According to r²SCAN, Al diffusion along the coincidence interface of Rh(111) with N-terminated TiN(111) (matched at 16:13 surface cells, rotated by 13.9°, TiN strained by -0.4% and -0.4%) (remark: this method missed its lab check; an idealized interface) has a segregation energy from its most stable site in bulk Rh (negative if bound) of -0.26 eV.